The reaction Al* + 3 HCl(g) + CO(g) → Al vacancy holding 3 H + AlCl3(CO)(g) at a top Al atom (originally bonded to 3 O) on adsorbate-free amorphous Al$_2$O$_3$ (periodic surface cell, 1.11 nm² in area) was studied in rev-vdW-DF2//r2SCAN+rVV10 (remark: not checked against measurements; one patch of a glass that a learned potential made), where its overall ΔE per removed atom equals -2.45 eV. Within RPBE//r2SCAN+rVV10, the reaction Al* + 3 F* + 2 SiCl4(g) → Al vacancy + AlFCl2(g) + 2 SiFCl3(g) at a top Al atom (originally bonded to 5 F) on α-AlF$_3$(01$\bar{1}$2) at its fivefold-coordinated site (periodic surface cell, 1.92 nm² in area) (remark: r2SCAN+rVV10 missed its lab check on which materials etch) is found to have an overall ΔE per removed atom of 2.72 eV.